Computed values

We ran PBEsol on MgGaAlSe2TeS [P1, no. 1] (P1 order with 67% unlike pairs) and found that its energy relative to the P1 ordering with 100% unlike pairs is 1.234 meV atom⁻¹.